Crystal; Space group; System; Functional; Remark; Mean distance from Pb to its 12 nearest neighbours [Å]
Ti₄Si₂PbGe; Pmmm; (2,2) superlattice; DFT-PBE; doubtful: the cells may differ in a second way, such as a distortion that only some of them made, so their differences needn't come from the stated change; 3.108